First-principles data

hybrid DFT (HSE06) gives CuMgAs in P4/nmm a calculated direct band gap of 0.36 eV and a density of 5.43 g/cm³. DFT (r2SCAN) predicts that CoLaSi in I4$_{1}$md has a calculated electronic band gap of 0.00 eV.